DFT results

| Compound | System | Theory | Remark | Si 2p core-electron binding energy shift (ΔCEBE), with the average inside the silicon set to zero [eV] |
|---|---|---|---|---|
| (110)Si/SiO2 structure | Si atom (bonded to 1 H at 1.47 Å, 2 O at 1.62 to 1.63 Å and 1 Si at 2.34 Å; 1.4 Å into the amorphous SiO2 from the interface) in a stack | HSE06 ΔSCF | atoms' shifts narrowly missed their lab check; one small model of the interface; the frozen core made Si's shifts 12% too large in test molecules; includes this model's interface dipole | 1.90 |